Simulation summary

* Ti2Ta2CN [P-3m1, no. 164]: HSE06 elastic constant C33 515.7 GPa, elastic constant C44 124.0 GPa, Poisson's ratio (Hill average) 0.227, longitudinal speed of sound in a polycrystal 6.687 km/s, transverse speed of sound in a polycrystal 3.972 km/s, elastic Debye temperature 557.3 K
* SrV2PdS8 [P-3]: PBEsol elastic constant C33 65.87 GPa, elastic constant C44 25.33 GPa, Poisson's ratio (Hill average) 0.300, longitudinal speed of sound in a polycrystal 4.311 km/s, transverse speed of sound in a polycrystal 2.303 km/s, elastic Debye temperature 279.4 K
* K2FrF3 [P-3m1, no. 164]: HSE06 elastic constant C33 41.58 GPa, elastic constant C44 16.25 GPa, Poisson's ratio (Hill average) 0.274, longitudinal speed of sound in a polycrystal 3.236 km/s, transverse speed of sound in a polycrystal 1.806 km/s, elastic Debye temperature 211.5 K
* PtIrTi [P63/mmc, no. 194]: PBEsol elastic constant C33 496.8 GPa, elastic constant C44 75.51 GPa, Drude plasma energy (mean over directions) 4.042 eV, Drude plasma energy (in the basal plane) 3.675 eV, Drude plasma energy (along c) 4.689 eV, resistivity times mean free path, ρλ (mean over directions) 13.05 10⁻¹⁶ Ω m²
* B3P2N [P3m1, no. 156]: PBEsol elastic constant C33 526.6 GPa, elastic constant C44 152.8 GPa, Poisson's ratio (Hill average) 0.210, Vickers hardness (empirical estimate) 21.53 GPa, longitudinal speed of sound in a polycrystal 11.18 km/s, transverse speed of sound in a polycrystal 6.776 km/s
* InAsS4 [I-4, no. 82]: PBEsol elastic constant C33 30.03 GPa, elastic constant C44 16.58 GPa, Poisson's ratio (Hill average) 0.256, longitudinal speed of sound in a polycrystal 3.025 km/s, transverse speed of sound in a polycrystal 1.731 km/s, elastic Debye temperature 195.6 K
* PtNb4 [I4/m, no. 87]: PBEsol elastic constant C33 297.6 GPa, elastic constant C44 71.31 GPa, highest zone-centre vibration of the computed cell 257.4 cm⁻¹, Poisson's ratio (Hill average) 0.337, longitudinal speed of sound in a polycrystal 5.290 km/s, transverse speed of sound in a polycrystal 2.621 km/s
* Ni2AuSi [I4/mcm, no. 140]: PBEsol elastic constant C33 297.6 GPa, elastic constant C44 58.29 GPa, highest zone-centre vibration of the computed cell 387.6 cm⁻¹, Poisson's ratio (Hill average) 0.360, longitudinal speed of sound in a polycrystal 4.836 km/s, transverse speed of sound in a polycrystal 2.261 km/s
* Mo5Nb2Ta [I4/mmm, no. 139]: PBEsol elastic constant C33 436.2 GPa, elastic constant C44 80.90 GPa, Poisson's ratio (Hill average) 0.318, longitudinal speed of sound in a polycrystal 5.915 km/s, transverse speed of sound in a polycrystal 3.054 km/s, elastic Debye temperature 403.4 K
* RuW2Mo3 [P4/mmm, no. 123]: PBEsol elastic constant C33 421.9 GPa, elastic constant C44 121.2 GPa, Drude plasma energy (mean over directions) 5.032 eV, Drude plasma energy (in the basal plane) 5.197 eV, Drude plasma energy (along c) 4.684 eV, resistivity times mean free path, ρλ (mean over directions) 8.168 10⁻¹⁶ Ω m²
* BaZnCd3 [I4mm]: PBEsol elastic constant C33 58.73 GPa, elastic constant C44 23.83 GPa, Poisson's ratio (Hill average) 0.354, longitudinal speed of sound in a polycrystal 3.008 km/s, transverse speed of sound in a polycrystal 1.430 km/s, elastic Debye temperature 162.6 K
* MgCaK2P2 [P-4m2, no. 115]: PBEsol elastic constant C33 47.85 GPa, elastic constant C44 11.31 GPa, Poisson's ratio (Hill average) 0.261, longitudinal speed of sound in a polycrystal 5.018 km/s, transverse speed of sound in a polycrystal 2.855 km/s, elastic Debye temperature 313.9 K
* Ti2SSeTe2 [P3m1, no. 156]: r2SCAN+rVV10 elastic constant C33 39.31 GPa, elastic constant C44 10.15 GPa, Poisson's ratio (Hill average) 0.243
* CaBaPF [P4/nmm, no. 129]: PBEsol elastic constant C33 43.96 GPa, elastic constant C44 12.20 GPa, Poisson's ratio (Hill average) 0.318, longitudinal speed of sound in a polycrystal 3.997 km/s, transverse speed of sound in a polycrystal 2.064 km/s, elastic Debye temperature 235.7 K
* AgMgSrSi2 [I-4m2, no. 119]: PBEsol elastic constant C33 135.3 GPa, elastic constant C44 58.91 GPa, Drude plasma energy (mean over directions) 4.271 eV, Drude plasma energy (in the basal plane) 4.423 eV, Drude plasma energy (along c) 3.951 eV, resistivity times mean free path, ρλ (mean over directions) 22.24 10⁻¹⁶ Ω m²
* TaNi6Tl [P4/mmm]: PBEsol elastic constant C33 286.1 GPa, elastic constant C44 109.0 GPa, Poisson's ratio (Hill average) 0.298, longitudinal speed of sound in a polycrystal 5.149 km/s, transverse speed of sound in a polycrystal 2.761 km/s, elastic Debye temperature 396.7 K
* BaFe2SbAs [I4mm]: PBEsol elastic constant C33 73.99 GPa, elastic constant C44 47.68 GPa, Poisson's ratio (Hill average) 0.291, longitudinal speed of sound in a polycrystal 4.116 km/s, transverse speed of sound in a polycrystal 2.235 km/s, elastic Debye temperature 271.0 K
* AlZr6Ag [P4/mmm, no. 123]: HSE06 elastic constant C33 147.2 GPa, elastic constant C44 50.17 GPa, Poisson's ratio (Hill average) 0.312, longitudinal speed of sound in a polycrystal 4.868 km/s, transverse speed of sound in a polycrystal 2.542 km/s, elastic Debye temperature 306.4 K
* Mg2NiAu4 [I4/mmm]: PBEsol elastic constant C33 141.9 GPa, elastic constant C44 58.64 GPa, Poisson's ratio (Hill average) 0.317, longitudinal speed of sound in a polycrystal 3.848 km/s, transverse speed of sound in a polycrystal 1.990 km/s, elastic Debye temperature 257.8 K
* Ti2MoS5Se [P3m1]: GFN1-xTB (tight binding) (remark: doubtful: it relaxed to a cell whose proportions differ from the given one's by over 8%) elastic constant C33 70.90 GPa, elastic constant C44 5.22 GPa, Poisson's ratio (Hill average) 0.330
* Zn2Ni6N [P4/mmm, no. 123]: PBEsol elastic constant C33 249.5 GPa, elastic constant C44 97.53 GPa, Poisson's ratio (Hill average) 0.325, longitudinal speed of sound in a polycrystal 6.010 km/s, transverse speed of sound in a polycrystal 3.061 km/s, elastic Debye temperature 466.1 K
* HgCs2GeSe4 [I-4, no. 82]: PBEsol elastic constant C33 22.19 GPa, elastic constant C44 6.98 GPa, highest zone-centre vibration of the computed cell 260.8 cm⁻¹, Poisson's ratio (Hill average) 0.365, longitudinal speed of sound in a polycrystal 2.409 km/s, transverse speed of sound in a polycrystal 1.111 km/s
* Pd2CuMg [P4/mmm, no. 123]: HSE06 elastic constant C33 161.8 GPa, elastic constant C44 79.90 GPa, Poisson's ratio (Hill average) 0.308, longitudinal speed of sound in a polycrystal 4.745 km/s, transverse speed of sound in a polycrystal 2.499 km/s, elastic Debye temperature 341.8 K
* FeV2 [P-3m1, no. 164]: HSE06 elastic constant C33 372.8 GPa, elastic constant C44 158.8 GPa, Poisson's ratio (Hill average) 0.286, longitudinal speed of sound in a polycrystal 7.467 km/s, transverse speed of sound in a polycrystal 4.087 km/s, elastic Debye temperature 596.4 K
* ZnAgSr [P4/nmm, no. 129]: PBEsol elastic constant C33 50.65 GPa, elastic constant C44 21.35 GPa, Drude plasma energy (mean over directions) 4.713 eV, Drude plasma energy (in the basal plane) 5.379 eV, Drude plasma energy (along c) 2.960 eV, resistivity times mean free path, ρλ (mean over directions) 15.32 10⁻¹⁶ Ω m²
* MoPt3Cu2 [P4/mmm]: PBEsol elastic constant C33 298.6 GPa, elastic constant C44 131.3 GPa, Drude plasma energy (mean over directions) 5.577 eV, Drude plasma energy (in the basal plane) 6.075 eV, Drude plasma energy (along c) 4.418 eV, resistivity times mean free path, ρλ (mean over directions) 8.937 10⁻¹⁶ Ω m²
* Cu2BaSi2N [I4/mmm, no. 139]: vdW-DF3-opt2 elastic constant C33 221.9 GPa, elastic constant C44 40.97 GPa, Poisson's ratio (Hill average) 0.295, longitudinal speed of sound in a polycrystal 5.409 km/s, transverse speed of sound in a polycrystal 2.914 km/s, elastic Debye temperature 380.4 K
* V3Te2 [I4/mmm, no. 139]: LDA elastic constant C33 69.11 GPa, elastic constant C44 10.46 GPa, Poisson's ratio (Hill average) 0.303
* Si3GeSn2 [I-4m2, no. 119]: LDA elastic constant C33 113.2 GPa, elastic constant C44 54.71 GPa, Poisson's ratio (Hill average) 0.234, Vickers hardness (empirical estimate) 6.748 GPa, longitudinal speed of sound in a polycrystal 5.407 km/s, transverse speed of sound in a polycrystal 3.185 km/s
* Zr2TaS5Se [P3m1, no. 156]: rVV10 elastic constant C33 45.14 GPa, elastic constant C44 7.39 GPa, Poisson's ratio (Hill average) 0.293
* InNi2Ti2Sb [I-42d, no. 122]: HISS elastic constant C33 250.9 GPa, elastic constant C44 74.58 GPa, Poisson's ratio (Hill average) 0.277, longitudinal speed of sound in a polycrystal 5.794 km/s, transverse speed of sound in a polycrystal 3.219 km/s, elastic Debye temperature 417.2 K
* MoNbSi [P-62m, no. 189]: PBEsol elastic constant C33 341.9 GPa, elastic constant C44 143.9 GPa, Poisson's ratio (Hill average) 0.278, longitudinal speed of sound in a polycrystal 7.045 km/s, transverse speed of sound in a polycrystal 3.905 km/s, elastic Debye temperature 523.8 K